r²SCAN+rVV10 with HSE06 band edges predicts that Te(i) in defect chalcopyrite Al2Te4Zn has a transition level above valence band (-1/-2) of 2.21 eV and a transition level below conduction band (-1/-2) of 0.23 eV. HSE06 predicts that the (101) surface plane of Cl12Cs4SbTl (space group I4_1/amd) (outermost layer Cl (out of TlCl4), subsurface a half-occupied layer of Cl, SbCl2 (out of SbCl3) and Cl, from the bulk band edges) has an electron affinity of 5.6 eV. r2SCAN predicts that the (110) surface plane of Cu2Ho2In (space group P4/mbm) (outermost layer Ho, subsurface 2 In) has a work function of 3.6 eV. HSE06 predicts that the (10-1) surface of Tm(OH)2Cl (space group P21/m) (ending in Cl (out of OCl) over Tm, O (out of OCl) and H, from the bulk band edges) (remark: 4f levels left out) has an ionization energy of 9.5 eV. r²SCAN+rVV10 predicts that the (221) surface plane of AgGaSTe (space group Cc) (outermost layer AgS, subsurface AgGa2Te2S, from the bulk band edges) has an ionization energy of 5.4 eV. r2SCAN gives the (100) surface of MgP2 (space group P43212) (ending in P over P and Mg) a surface energy of 0.9 J/m2. HSE06 predicts that the (110) surface of BeS (space group P42/mnm) (ending in half a plane of Be2S2 over Be, from the bulk band edges) has an ionization energy of 7.0 eV. r2SCAN predicts that the (100) surface plane of α-B5CsO8 (outermost layer O, subsurface O and BO) has a computed gap at face of 6.28 eV.